DFT results

Q: What does HSE12s+SOC give for Al$_{3}$Cu$_{2}$RhZr$_{3}$ (P$\bar{6}$2m)?
A: The volume is 16.8 Å³ per atom.

Q: What does GGA-PBEsol give for AsHfPZr (P6$_{3}$mc)?
A: The formation energy is -1.35 eV per atom.

Q: What does HLE17 give for KAlSiO4 (I-4) (+2.4% biaxial strain in the (110) plane)?
A: The calculated smallest direct gap is 6.058 eV.

Task: estimate the GGA-PBEsol result for AlGaHgS$_{3}$Se (P1) (-2% (010) biaxial strain).
Answer: calculated smallest direct gap 1.502 eV

Task: estimate the r²SCAN result for CaSe$_{4}$Sr (C2).
Answer: volume 27.6 Å³ per atom

Task: estimate the LAK result for L12 AgPt$_{3}$ (Pm$\bar{3}$m) (+1.6% [001] uniaxial strain, lateral dimensions fixed) (remark: doubtful).
Answer: density of states within about 0.2 eV of the Fermi level 0.962 states/eV per atom

Task: estimate the GGA-PBEsol result for AsCuTe (P$\bar{3}$m1) (remark: without LO-TO splitting).
Answer: highest zone-center phonon frequency 245 cm⁻¹

Task: estimate the HSE result for Bi$_{2}$Ca$_{2}$SSr$_{2}$ (I4/mmm) (-4.5% [001] uniaxial strain, lateral dimensions fixed).
Answer: calculated smallest direct gap 1.115 eV, energy relative to the unstrained cell 20.72 meV/atom and uniaxial stress, positive in tension -4.648 GPa